Simulation summary

With GGA-PBEsol, we obtain for Ti3TaIr2 in Cmmm a longitudinal speed of sound in a polycrystal of 5.125 km/s, a transverse speed of sound in a polycrystal of 2.685 km/s and an elastic Debye temperature of 361.9 K.
With PET-OMAD-S (machine-learned potential), we obtain for As3 Ga2 In2 N1 in Cm, No. 8 a longitudinal speed of sound in a polycrystal of 4.501 km/s, a transverse speed of sound in a polycrystal of 2.460 km/s and an elastic Debye temperature of 292.4 K.
Calculations on Ag1 Mg1 Ni1 Sc1 in F-43m, No. 216 with PET-OMat-S (machine-learned potential) yield a longitudinal speed of sound in a polycrystal of 4.590 km/s, a transverse speed of sound in a polycrystal of 2.162 km/s and an elastic Debye temperature of 281.0 K.
Calculations on As1 Ru1 V1 in F-43m, No. 216 with PET-OMAD-S (machine-learned potential) yield a longitudinal speed of sound in a polycrystal of 5.561 km/s, a transverse speed of sound in a polycrystal of 2.510 km/s and an elastic Debye temperature of 337.2 K.
Calculations on Be3 Cd1 Se2 Te2 in Fmm2, No. 42 with GGA-PBEsol yield a longitudinal speed of sound in a polycrystal of 4.490 km/s, a transverse speed of sound in a polycrystal of 2.511 km/s and an elastic Debye temperature of 297.4 K.
Calculations on Ca3HgF8 in Pm-3m with LDA yield a longitudinal speed of sound in a polycrystal of 5.586 km/s, a transverse speed of sound in a polycrystal of 2.797 km/s and an elastic Debye temperature of 397.8 K.
With GGA-PBEsol, we obtain for As1 Hf1 P2 Ta2 in Amm2, No. 38 a longitudinal speed of sound in a polycrystal of 5.408 km/s, a transverse speed of sound in a polycrystal of 3.132 km/s and an elastic Debye temperature of 404.8 K.
With GGA-PBEsol, we obtain for ordered Mg0.5Hg0.5S in Pmc2_1, No. 26 a longitudinal speed of sound in a polycrystal of 4.000 km/s, a transverse speed of sound in a polycrystal of 1.806 km/s and an elastic Debye temperature of 210.4 K.
With MACE-MPA-0 (machine-learned potential), we obtain for Al1 Cu1 Hf1 Ni1 in F-43m, No. 216 a longitudinal speed of sound in a polycrystal of 4.800 km/s, a transverse speed of sound in a polycrystal of 2.294 km/s and an elastic Debye temperature of 315.1 K.
Calculations on Li3 Na1 S4 Ti1 in P-43m, No. 215 with PET-MAD-S 1.6 (machine-learned potential) yield a longitudinal speed of sound in a polycrystal of 4.785 km/s, a transverse speed of sound in a polycrystal of 2.628 km/s and an elastic Debye temperature of 307.2 K.
With MACE-MPA-0 (machine-learned potential), we obtain for Sc1 Zn2 Zr1 in Fm-3m, No. 225 a longitudinal speed of sound in a polycrystal of 4.779 km/s, a transverse speed of sound in a polycrystal of 2.738 km/s and an elastic Debye temperature of 342.7 K.
Calculations on CaCd2C3N6 in C2/m with r²SCAN yield a longitudinal speed of sound in a polycrystal of 5.515 km/s, a transverse speed of sound in a polycrystal of 2.338 km/s and an elastic Debye temperature of 329.1 K.